Simulation summary

Zn$_2$PbTe$_4$ (space group I$\bar{4}$2m, No. 121) / DFT-r2SCAN / volume 32.6 Å³/atom
manganese(II) perrhenate (MnRe$_2$O$_8$) (space group P$\bar{3}$m1, No. 164), (0001) biaxial strain, ε$_∥$ = +1.5%, ε$_⊥$ = 0 / OFR2 (remark: not the ground state) / net moment 0.45 μB/atom
Pt2Sn3 (space group R-3c) / MS-PBEl (remark: doubtful: it includes the strain energy of another functional's geometry) / energy of formation -0.50 eV/atom
Li$_8$AgAuBr$_6$ (space group Immm, No. 71) / DFT-HSE06 / calculated smallest direct gap 1.276 eV